Computed values

[transition-state theory on HSE06-D3(BJ)//r²SCAN+rVV10] amorphous SiO2 with 4.1 OH per nm², tris(acetylacetonato)ruthenium adsorbed on a full inhibitor layer of acetic acid (bound by AcOH + OH* → C2H3O2* + H2O; 3.4 per nm²), less one molecule per cell,, 1.45 nm² cell (remark: not checked against measurements; crowded by its periodic images; one patch of a glass that a learned potential made; the slab has a lower form; with estimated vibrations): Arrhenius E_des for intact molecular desorption at 250 °C = 1.07 eV, log10 k_des (k_des in s⁻¹) for desorption of the intact molecule at 150 °C = 6.5, log10 k_des (k_des in s⁻¹) for desorption of the intact molecule at 250 °C = 8.9, log10 k_des (k_des in s⁻¹) for desorption of the intact molecule at 350 °C = 10.6
[transition-state theory on rev-vdW-DF2//r²SCAN+rVV10] bare Ru(0001), bis(ethylcyclopentadienyl)ruthenium adsorbed on a full inhibitor layer of benzenethiol (bound by PhSH → C6H5* + S* + ½ H2; 1.9 per nm²), less one molecule per cell,, 1.57 nm² cell (remark: not checked against measurements; the inhibitors move aside, over an unknown barrier; with estimated vibrations): Arrhenius E_des for intact molecular desorption at 250 °C = 1.58 eV, log10 k_des (k_des in s⁻¹) for desorption of the intact molecule at 150 °C = -0.3, log10 k_des (k_des in s⁻¹) for desorption of the intact molecule at 250 °C = 3.3, log10 k_des (k_des in s⁻¹) for desorption of the intact molecule at 350 °C = 5.7
[transition-state theory on rev-vdW-DF2//r²SCAN+rVV10] amorphous Si3N4 with 4.3 NH2 and 4.3 NH per nm², HfCl4 adsorbed on a full inhibitor layer of acetylacetone (enol) (bound by Hacac + NH2* → C5H7O2* + NH3; 3.4 per nm²), less one molecule per cell,, 1.16 nm² cell (remark: not checked against measurements; one patch of a glass that a learned potential made; the slab has a lower form; with estimated vibrations): Arrhenius E_des for intact molecular desorption at 250 °C = 1.35 eV, log10 k_des (k_des in s⁻¹) for desorption of the intact molecule at 150 °C = 2.8, log10 k_des (k_des in s⁻¹) for desorption of the intact molecule at 250 °C = 5.8, log10 k_des (k_des in s⁻¹) for desorption of the intact molecule at 350 °C = 7.9
[transition-state theory on r²SCAN+rVV10] clean W(110), dichlorodimethylsilane adsorbed, 1.13 nm² surface unit cell: Arrhenius E_des for intact molecular desorption at 250 °C = 0.74 eV, lg(A/s⁻¹) for desorption of the undissociated molecule, T = 250 °C = 16.3, log10 k_des (k_des in s⁻¹) for desorption of the intact molecule at 150 °C = 7.4, log10 k_des (k_des in s⁻¹) for desorption of the intact molecule at 250 °C = 9.2, log10 k_des (k_des in s⁻¹) for desorption of the intact molecule at 350 °C = 10.3, log10 k_des (k_des in s⁻¹) for desorption of the intact molecule at 450 °C = 11.1
[transition-state theory on optB88-vdW//r²SCAN+rVV10] bare Mo(110), MoOF4 adsorbed on a full inhibitor layer of acetylacetone (enol) (bound by Hacac → C5H7O2* + ½ H2; 3.3 per nm²), 1.54 nm² cell (remark: not checked against measurements; each molecule is taken to wait as the bound ion; the adsorbed precursor is ionized, so this holds only at about one per cell; with estimated vibrations): Arrhenius E_des for intact molecular desorption at 400 °C = 1.13 eV, log10 k_des (k_des in s⁻¹) for desorption of the intact molecule at 250 °C = 5.0, log10 k_des (k_des in s⁻¹) for desorption of the intact molecule at 400 °C = 7.5, log10 k_des (k_des in s⁻¹) for desorption of the intact molecule at 550 °C = 9.0